ScAlN2 (Pmc21) by r2SCAN => CBM shift per unit temperature at room temperature excluding lattice expansion -0.22 meV/K, CBM ZPR (fixed lattice) -177 meV, phonon-induced CBM shift at room temperature in a fixed cell -216 meV
monoclinic Cu2CdSiTeS3 (Cm, monoclinic) by r2SCAN => CBM shift per unit temperature at room temperature excluding lattice expansion -0.18 meV/K, CBM ZPR (fixed lattice) -34 meV, phonon-induced CBM shift at room temperature in a fixed cell -72 meV
enargite-type copper selenophosphate by r2SCAN => fixed-lattice dE_VBM/dT at room temperature -0.09 meV/K, shift of the valence band top due to zero-point vibrations in a fixed cell 1 meV, valence band edge shift at room temperature (fixed lattice) -25 meV
PrVO4 (I41/amd) by r2SCAN => CBM shift per unit temperature at room temperature excluding lattice expansion -0.14 meV/K, CBM ZPR (fixed lattice) -171 meV, phonon-induced CBM shift at room temperature in a fixed cell -191 meV
GeTe2 (I-42d) by r2SCAN => fixed-lattice dE_VBM/dT at room temperature 0.15 meV/K, shift of the valence band top due to zero-point vibrations in a fixed cell 15 meV, valence band edge shift at room temperature (fixed lattice) 54 meV
tetragonal strontium titanium oxide (I4/mcm, tetragonal) by r2SCAN => fixed-lattice dE_VBM/dT at room temperature 0.04 meV/K, shift of the valence band top due to zero-point vibrations in a fixed cell 244 meV, valence band edge shift at room temperature (fixed lattice) 229 meV
cubic Ga3AlN4 (P-43m, cubic) by r2SCAN => fixed-lattice dE_VBM/dT at room temperature 0.15 meV/K, shift of the valence band top due to zero-point vibrations in a fixed cell 132 meV, valence band edge shift at room temperature (fixed lattice) 157 meV
chalcopyrite copper indium disulfide (I-42d, tetragonal) by r2SCAN => CBM shift per unit temperature at room temperature excluding lattice expansion -0.06 meV/K, CBM ZPR (fixed lattice) -21 meV, phonon-induced CBM shift at room temperature in a fixed cell -32 meV